| Crystal | Space group | Case | Theory | Remark | Principal ¹⁷⁷Hf hyperfine value (smallest in size) [MHz] | Principal ¹⁷⁷Hf hyperfine value (middle in size) [MHz] | Principal ¹⁷⁷Hf hyperfine value (largest in size) [MHz] |
|---|---|---|---|---|---|---|---|
| monoclinic HfO2 | P21/c | Y on Hf's site next to Zr on Hf's site, charge +1, spin 1, about C1 symmetry, nucleus: Hf with 7 O at 2.08 to 2.15 Å, 2.15 Å from the atom with the most spin | HSE06 | the isotropic part lacks core polarization | -20.6 | -20.9 | -21.3 |